Simulation summary

fluorite CeO₂, boron in an interstitial position (Bᵢ), with the pure elements as reservoirs by DFT-HSE06 (remark: a lower state may be missing; not checked against measurements) -> formation energy ΔEf with the Fermi level at the center of the bandgap -3.02 eV, defect charge state q (EF at midgap) 3 e, formation energy in the +3 charge state with the Fermi level at the valence band maximum -8.46 eV, formation energy in the +2 charge state with the Fermi level at the valence band maximum -5.81 eV, formation energy in the +1 charge state with the Fermi level at the valence band maximum -2.83 eV